Simulation summary

MoSTe, nanosheet | LDA (remark: doubtful) | VBM depth below vacuum 4.69 eV
Zn2HgCdSe4 (P3m1, No. 156), 1/1 superlattice | PBE | calculated density 5.870 g/cm³ | ⟨dNN⟩ 2.543 angstrom | lattice parameter along the a axis 4.218 angstrom | unit-cell parameter c 13.94 angstrom | mean separation ⟨d⟩ between mercury and its 4 closest neighbors 2.672 angstrom | mean separation ⟨d⟩ between cadmium and its 4 closest neighbors 2.652 angstrom